- clean (0001) surface of β-Si₃N₄, surface Si atom (bonded to 3 N, and to O of the adsorbate; 0.3 Å below the adsorbate-free surface's top heavy atom; one of 3 alike) beside intact adsorbed W(CO)6, coverage = 0.67/nm2: r2SCAN ΔSCF on r2SCAN+rVV10 geometries (remark: its lab check passed, but had no case like this; the surface is metastable, as it has a lower form) Si 2p3/2 core-level binding energy (CLBE, from the surface's pre-adsorption vacuum level, aligned to one measured peak) 107.46 eV, Si 2p3/2 binding energy shift relative to the substrate peak 0.65 eV, Si 2p3/2 initial-state shift vs. the substrate line 0.61 eV, Si 2p3/2 core-level shift from the substrate line (final-state part only) 0.04 eV
- cubic diamond (C), substitutional Zn dopant (Zn(C)), charge -1, spin 1/2, about C3v symmetry, nucleus: C with 4 C at 1.51 to 1.56 Å, 4.15 Å from the atom with the most spin, mean of 3 alike: HSE06 hybrid DFT ¹³C isotropic hyperfine parameter a_iso 3.83 MHz, dipolar ¹³C hyperfine coupling constant T (A∥ = a_iso + 2T) 1.85 MHz, net spin within the atom's Voronoi cell 0.013 electrons, l = 0 projected spin population in the atom's PAW sphere 0.001 electrons, l = 1 component of the spin population in the atom's PAW sphere 0.007 electrons
- Ge-I, S–O defect pair (S(Ge)–Oᵢ), minimum-energy configuration at every charge state: HSE06 hybrid DFT thermodynamic transition level ε(+2/+1) relative to the valence band maximum at a hydrostatic volumetric strain of -1.5% 0.236 eV, thermodynamic transition level ε(+2/+1) relative to the valence band maximum at a hydrostatic volumetric strain of +1.5% 0.214 eV, (+2/+1) transition level above the valence band maximum under -2% biaxial (001) in-plane strain, for the lowest-energy orientation 0.125 eV, Fermi level above EV at which the stable charge state changes between +2 and +1, for the lowest-energy defect orientation at -1% strain under uniaxial stress along [110] 0.130 eV, Fermi level above EV at which the stable charge state changes between +2 and +1, for the lowest-energy defect orientation at +1% strain under uniaxial stress along [110] 0.130 eV
- SiH2CH3 adsorbed on Si-terminated MnP-type RhSi(011) (axes b < a < c) precovered with 4.4 CH2CHCH2 per nm², 1.58 nm² cell: rev-vdW-DF2 closest Si(ads)–Rh(surf) contact 2.35 Å, closest H(ads)–Rh(surf) contact 1.71 Å, d(C–H) in the adsorbate 1.10 Å, d(C–Si) in the adsorbate 1.89 Å, longest Si-H bond length in the adsorbate 1.76 Å
- amorphous oxide of Ga and Zn in the atomic ratio 5:1, O atom (bonded to 3 Ga; 3.12 Å from the defect) at an O vacancy (charge +2; the missing O was bonded to 3 Ga; nearest metals Ga at 2.2 Å, Ga at 2.3 Å, Ga at 2.4 Å, Ga at 2.9 Å and Ga at 3.3 Å): LAK on r2SCAN geometries (remark: such values missed their lab check; a learned potential made the glass) ¹⁷O quadrupole coupling constant (C_Q) 4.97 MHz
- fluorinated monoclinic HfO2(001), with 7.6 bridging F per nm², then modified (added HF: 0.9 per nm²), recoil ejection of H from the surface, hydrogen at a depth of 0.04 Å from the slab's highest atom, attached through 1 H–O bond, recoiling perpendicularly outward, 0 K, 1.06 nm² cell: r2SCAN molecular dynamics (remark: not checked against measurements; from the kinematics of one elastic head-on hit from behind, so not a sputtering threshold) minimum incident He ion energy to reach the recoil threshold 8.61 eV, minimum incident Ne ion energy to reach the recoil threshold 30.5 eV, minimum incident Ar ion energy to reach the recoil threshold 57.6 eV, minimum incident Kr ion energy to reach the recoil threshold 118 eV, minimum incident Xe ion energy to reach the recoil threshold 183 eV, min. e-beam energy for threshold recoil 2.54 keV
- Mo(C₆H₆)₂ adsorbed on H-precovered Mo(321) with 10.8 H atoms per nm², surface cell area 1.67 nm²: optB88-vdW//rev-vdW-DF2 (remark: the same calculation in rev-vdW-DF2 missed its lab check on clean surfaces; an adsorbate's ring lies on the surface, and has nearly left its metal) energy of adsorption (negative = exothermic) -2.86 eV, change in E_ads with respect to the pristine surface (positive = less strongly bound) 2.18 eV
- cubic ZnS, vacant S site (Vac(S)), spin state with total moment 1 μB for defect charge +1 and 0 μB for defect charge 0: r2SCAN meta-GGA (remark: one charge is never the lowest (negative U); one vibration describes it poorly; such barriers missed their lab check, and real ones can be far lower) classical electron trapping barrier from configuration-coordinate potential energy curves, defect charge +1 before capture 0.16 eV, classical hole capture barrier at charge 0 from the configuration coordinate diagram 0.06 eV
- monoclinic ZrO2 (P21/c), Hf on Zr's site next to Mg on Zr's site, charge -1, spin 1/2, about C1 symmetry, nucleus: O with 3 Zr at 2.03 to 2.18 Å, 2.87 Å from the atom with the most spin: HSE06 hybrid DFT (remark: this charge is never the stable one) ¹⁷O principal hyperfine coupling constant (smallest in magnitude) 0.12 MHz, intermediate-magnitude principal value of the ¹⁷O hyperfine tensor 0.47 MHz, principal component of A(¹⁷O) with the largest absolute value -15.4 MHz, core-polarization contribution to the ¹⁷O isotropic hyperfine coupling constant 4.30 MHz
- amorphous oxide of In and Zn in the atomic ratio 5:1, O atom (bonded to 3 In and 1 Zn; 3.71 Å from the defect) at an O vacancy (charge +2; the missing O was bonded to 1 In and 2 Zn; nearest metals Zn at 2.0 Å, Zn at 2.1 Å, In at 2.3 Å, Zn at 3.2 Å and In at 3.6 Å): r2SCAN meta-GGA (remark: such values missed their lab check; a learned potential made the glass) ¹⁷O quadrupole coupling constant (C_Q) -2.34 MHz, asymmetry parameter of the nuclear quadrupole interaction 0.41
- Ni adatom on Nb(100): transition-state theory on r2SCAN+rVV10 (remark: this method missed its lab check on barriers; the prefactor is assumed, and may be tenfold off) rate constant kex(25 °C) per path for exchange with a surface atom 2.3e-08 s⁻¹, rate constant kex(100 °C) per path for exchange with a surface atom 0.00024 s⁻¹, rate constant kex(250 °C) per path for exchange with a surface atom 9.1 s⁻¹, rate constant kex(400 °C) per path for exchange with a surface atom 3200 s⁻¹
- an SnS-type monolayer of SnGeSeTe (Ge and Se above, Sn and Te below), in a form that is relaxed from a start with the two planes slid opposite ways, and the metals close together between the chalcogens, on the polar form's lattice: DFT-LDA (remark: not checked against measurements; the gap closes away from the polar form, so it's sensitive to the k-mesh) ΔE vs. the polar structure -54.69 meV per 4-atom cell
- amorphous oxide of Ga and Zn in the atomic ratio 2:1, Ga atom (neighbours O at 1.83, 1.85, 1.88 and 1.91 Å; nearest metal Ga at 2.90 Å; 1.93 Å from the defect) at an O vacancy (charge +2; the missing O was bonded to 2 Ga and 1 Zn; nearest metals Zn at 1.9 Å, Ga at 1.9 Å, Ga at 3.0 Å, Zn at 3.3 Å and Ga at 3.5 Å): r2SCAN ΔSCF (remark: not checked against measurements; a learned potential made the glass; without the cell's charged background, about 0.2 eV higher per unit of positive charge) Ga 2p core-level shift (CLS) from the mean Ga binding energy in the pristine film 0.83 eV
- bare 4H-SiC(11-20), C atom (in C4H12NSi; bonded to 3 H and N; one of 2 alike) of reacted SiMe3(NMe2) (split into C4H12NSi (on C and Si) and CH3 (on Si)), coverage 0.93 per nm²: r2SCAN on r2SCAN+rVV10 geometries (remark: other products may be lower) Q_Bader of C (ground state) 0.19 e, Bader charge on C in the core-hole state, including the charge of the hole -0.82 e, adsorbate Bader electron gain in the core-hole state (overstates charge transfer) 0.21, spread of the C 1s initial-state shifts across like atoms (highest minus lowest) 0.12 eV
- amorphous oxide of Ga and Zn in the atomic ratio 1:5, O atom (bonded to 1 Ga and 3 Zn at 1.89 to 2.11 Å), melt-quench model no. 3, without defects: LAK on r2SCAN geometries (remark: such values missed their lab check; a learned potential made the glass) ¹⁷O quadrupole coupling constant (C_Q) -2.56 MHz
- Si(111), each top Si atom capped by one H, after adsorption of 5.2 HF nm⁻², removal of one surface atom as SiF3(g), 1.15 nm² surface cell: RPBE//r2SCAN+rVV10 (remark: not checked against measurements; a rebuilt layer, which a real surface needn't reach; an upper bound) energy cost of removal at the easiest site found, with any ligands abstracted from the surface 2.37 eV